Compound & Space group & Case & Method & Remark & Al–Zn bond length at the defect (64-site supercell, single k-point) [angstrom] \\
\hline
zinc telluride & F$\bar{4}$3m & Te vacancy paired with an Al atom occupying a Zn lattice site (V$_\text{Te}$–Al$_\text{Zn}$), charge state +1, Cs symmetry & HSE06 at r2SCAN's lattice & the structure may be metastable in r2SCAN & 2.646 \\